Calculated properties

NiAl (space group Pm-3m), interstitial N, most stable site, N next to 2 Ni and 4 Al, N taken from N2 gas | r2SCAN (remark: not checked against measurements) | heat of solution without zero-point correction: 1.50 eV | ZPE-corrected solution energy: 1.53 eV
hydrolysis in liquid water of the Si–O linkage of a Si(CH3)2F-OSiH3 cluster representing a low-dielectric-constant organosilicate, extra explicit H2O: 3, medium: pure water, mechanism: associative | LC-ωPBE-D3(BJ)/SMD//B3LYP-D4 (remark: this method missed its lab check; a lower path may exist) | overall free-energy barrier ΔG‡ (25 °C, largest climb from the reactants or any earlier minimum): 104.4 kJ mol⁻¹ | per-bond log10 TST rate (rate in s⁻¹) in water alone at T = 25 °C: -5.5
GeAsSe (space group Pnna, orthorhombic), Ta_i center | DD-RSH-CAM (remark: this charge state isn't settled) | nearest-neighbor Ta-Se distance (charge state -3): 2.32 Å
BH2F(ads) → BHF(ads) + H(ads) on the Mo(110) surface | harmonic transition-state theory on optB88-vdW//rev-vdW-DF2 (remark: the same calculation in rev-vdW-DF2 missed its lab check on barriers) | log10 of the reverse rate coefficient in s⁻¹ per surface site at 300 °C, for unit coverages of the reacting species: 9.4 | log10 of the probability of reaction per surface impingement from the gas at 300 °C: 0.0
a free-standing (001) film of 9 cation layers cut from rutile (P42/mnm) TiO2, bare | LDA on r2SCAN+rVV10 geometries (remark: not checked against measurements; these methods wrongly put other TiO2 phases below rutile) | energy with the rutile-structured bulk (P42/mnm) taken as zero: 508.6 meV per cation
the reaction AlH(CH3)Cl* → AlHCl* + CH3* on Al/Sc-terminated Al3Sc(111) | optB88-vdW//rev-vdW-DF2 (remark: this method puts whole depositions too far uphill) | reaction energy with each species adsorbed separately: 0.12 eV
wurtzite AlN co-doped with Ca (16.7% of cation sites) and Hf (16.7% of cation sites), (0001) thin film under -3% biaxial strain, one quasirandom Al32Ca8Hf8N48 supercell | LDA (remark: not checked against measurements) | static relative permittivity ε_r normal to c at constant strain: 10.09 | clamped static relative permittivity along the c axis: 11.68
low-density a-InGaZnO4 (ρ = 5.53 g/cm³), O vacancy holding one H (charge 0; as H on metal; the missing O was bonded to 2 In and 1 Zn; nearest metals In at 1.9 Å, In at 2.3 Å, Zn at 2.4 Å, In at 3.2 Å and Zn at 3.3 Å) | HSE06 on r2SCAN geometries (remark: not checked against measurements; a learned potential made the glass; this form is never the stable one in HSE06) | square root of the second central moment of the full EPR spectrum due to In, Ga and H hyperfine interactions: 502.8 mT | rms width of the whole ESR spectrum from In, Ga and H hyperfine coupling with the dominant nucleus omitted: 20.7 mT | spin delocalization (participation ratio, fraction of the ~170-atom cell): 0.025